With GGA-PBEsol, we obtain for a neutral C interstitial in Fe6ZnInN2 (Fm-3m) (40-atom cell) a N(E) within ~0.4 eV of E_F of 0.964 states/eV per atom, a spin polarization ratio near the Fermi energy of -22.08 %, a net μ_spin per cell of 36.79 Bohr magnetons and a maximum local spin moment of 1.657 Bohr magnetons.
With OFR2, we obtain for a Li_{i}^0 center in MoS8W2Zr (Cm) (calculated in a cell of 24 atoms) (remark: doubtful: the cells may differ in a second way, such as a distortion that only some of them made, so their differences needn't come from the stated change) a N(E) within ~0.4 eV of E_F of 0.229 states/eV per atom.
With HSEsol, we obtain for a V_{Sb}^0 center in Ca5SbZn2 (Fmmm) (calculated in a cell of 32 atoms) a N(E) within ~0.4 eV of E_F of 0.700 states/eV per atom.
With PBEsol+U, we obtain for Al2CuY (C2/m) a N(E) within ~0.4 eV of E_F of 0.527 states/eV per atom.
Calculations on a Ni_{Pd} center (site 3 of 3) in Co11Pd3 (P3m1) (16.7% Ni substitution) with v2-sregTM yield a N(E) within ~0.4 eV of E_F of 0.842 states/eV per atom, a spin polarization ratio near the Fermi energy of -62.22 %, a net μ_spin per cell of 39.09 Bohr magnetons and a maximum local spin moment of 1.799 Bohr magnetons.
Calculations on AgF5Rh (C2/c) with HSE yield a N(E) within ~0.4 eV of E_F of 0.106 states/eV per atom, a spin polarization ratio near the Fermi energy of -95.40 % and a maximum local spin moment of 0.574 Bohr magnetons.
Calculations on AlCo3Zr2 (P6_3/mmc) with r2SCAN+SOC (remark: doubtful: the average over energy may be far from the value at the Fermi level itself, and can even change the other way) yield a N(E) within ~0.4 eV of E_F of 0.871 states/eV per atom.
Calculations on a V_{In}^0 center (site 4 of 8) in Au5In8Sb2 (Cm) (calculated in a cell of 45 atoms) with HSE (remark: doubtful) yield a N(E) within ~0.4 eV of E_F of 0.276 states/eV per atom.
With BEEF-vdW, we obtain for Al3GaMg2Pt4 (Pmm2) a N(E) within ~0.4 eV of E_F of 0.400 states/eV per atom.
Calculations on Hf2RhV3 (R-3m) with r2SCAN-L yield a N(E) within ~0.4 eV of E_F of 0.876 states/eV per atom.
With AM05, we obtain for a Zn_{Cu} center in AuCuPt2 (P6_3/mmc) (25% Zn substitution) a N(E) within ~0.4 eV of E_F of 0.569 states/eV per atom.
Calculations on BaGa2Pt (R-3m) with MS-PBEl yield a N(E) within ~0.4 eV of E_F of 0.665 states/eV per atom.
Calculations on a Co_{Ni} center in AuNiTaTi (P4mm) (1-in-8 replacement) with HSE yield a N(E) within ~0.4 eV of E_F of 0.383 states/eV per atom.
With r2SCAN+SOC, we obtain for Se substituting for Te (site 1 of 2) in Y8GeAs3Te4 (R-3m) (1 in 8) a N(E) within ~0.4 eV of E_F of 0.321 states/eV per atom.
With HSE12, we obtain for a Pt_{Ni} center in CuNi4Zr (F-43m) (1-in-16 replacement) a N(E) within ~0.4 eV of E_F of 0.352 states/eV per atom.
With HSE12s, we obtain for La2Ni4GaSi3 (P-4m2) a N(E) within ~0.4 eV of E_F of 0.519 states/eV per atom.